Computed values

With r2SCAN meta-GGA, we obtain for orthorhombic Si1 Ta1 Ti1 (Fddd) a modulus of rigidity (G) of 127 GPa and a Young's modulus E of 311 GPa.
Calculations on hexagonal Pb2 Pt1 Zr6 (P6̄2m) with r2SCAN+rVV10 yield a modulus of rigidity (G) of 53 GPa and a Young's modulus E of 137 GPa.
With r2SCAN+rVV10, we obtain for InGaN2 (I-42d) a modulus of rigidity (G) of 78 GPa and a Young's modulus E of 203 GPa.
Calculations on monoclinic Ga1 Ra3 Zn2 (C2/c) with r2SCAN meta-GGA yield a modulus of rigidity (G) of 12 GPa and a Young's modulus E of 30 GPa.
Calculations on Gd(SH)S (R-3m) with r2SCAN+rVV10 yield a modulus of rigidity (G) of 12 GPa and a Young's modulus E of 33 GPa.
Calculations on orthorhombic B4 Ce1 Fe1 (Pbam) with r2SCAN meta-GGA yield a modulus of rigidity (G) of 168 GPa and a Young's modulus E of 390 GPa.
With r2SCAN meta-GGA, we obtain for tetragonal Ir2 Mg1 Y2 (P4/mbm) a modulus of rigidity (G) of 30 GPa and a Young's modulus E of 83 GPa.
With r2SCAN+rVV10, we obtain for tetragonal Cs2 Sn1 Te4 Zn1 (I4̄2m) a modulus of rigidity (G) of 11 GPa and a Young's modulus E of 29 GPa.